Simulation summary

[HISS] H2 interstitial in amorphous InGaZnO4 with a low mass density of 5.24 g cm⁻³, n-type limit with EF at the CBM, vs. H2 gas (remark: a learned potential made the glass; not checked against measurements): spread (1σ) in formation energy over sites adjacent to voids for H2 that stays intact at charge 0 = 0.03 eV
[DD-PBE0] one added water molecule (whole or as two hydroxyls) in amorphous In-Zn oxide (In:Zn = 1:3), Fermi level at the conduction band minimum, against water vapour (remark: a learned potential made the glass; not checked against measurements, and a related check on crystals missed; without dispersion): standard deviation over sites beside voids of the formation energy (charge 0, as two hydroxyls) = 0.27 eV
[DD-PBE0] molecular H2 trapped interstitially in an amorphous In/Ga/Zn oxide, In:Ga:Zn = 1:1:2, n-type limit with EF at the CBM, vs. H2 gas (remark: a learned potential made the glass; not checked against measurements): spread (1σ) in formation energy over sites adjacent to voids for H2 that stays intact at charge 0 = 0.15 eV
[r²SCAN] interstitial H2O (molecular or as 2 OH) in a-In-Ga-Zn-O with In:Ga:Zn = 4:1:1, Fermi level at the conduction band minimum, against water vapour (remark: a learned potential made the glass; not checked against measurements, and a related check on crystals missed; without dispersion): standard deviation over sites beside voids of the formation energy (charge 0, as two hydroxyls) = 0.37 eV, standard deviation over sites beside voids of the formation energy (charge 0, as a whole molecule) = 0.27 eV